Zn_5 cluster on monolayer MoS2, lowest in energy among the heaped or upright isomers by r2SCAN+rVV10 → shortest Zn-Zn distance within the cluster 2.56 Å, shortest distance to a surface S atom 2.83 Å, net Bader charge on the cluster 0.49 e, net Hirshfeld spin moment on the cluster 0.0 μB, adhesion energy against the free cluster frozen in this shape (positive if bound) 0.94 eV